Compound  Symmetry  System  Functional  Remark  Result
Cu₂TiTe₃  P2₁/m  2D form, 1 layer  r²SCAN+SOC  -  work function φ 4.47 eV
Pt₁₂PdIn₃  P4/mmm  -  DFT-PBEsol  -  density of electronic states g(E) within roughly 0.4 eV on either side of the Fermi level 0.824 states/eV per atom
Ti4C2SSe  P-6m2  (11-20) surface, 6.4 Å film  DFT-r2SCAN  -  surface energy per unit area 2.16 J/m²
Mn₂Fe₅Al  I4/mmm  (100) slab, 5.8 Å film  DFT-PBEsol  doubtful  mean nearest-neighbour (NN) spacing 2.348 Å; distance between the top and bottom atomic planes of the slab 4.177 Å; minimum atomic pair distance r_min 2.238 Å